Computed values

Compound; Space group; Functional; Remark; Energy of formation [eV per atom]
AuNiO2; C2/c; AM05; doubtful: it includes the strain energy of another functional's geometry; -0.46
ScTiPt; P-62m, hexagonal; DFT (r2SCAN); -; -0.95
SrGeS2O8; R-3m, rhombohedral; MACE-MPA-0 (machine-learned potential); -; -1.85
Ag5Cu3; P4/mmm, tetragonal; DFT (r2SCAN); -; 0.04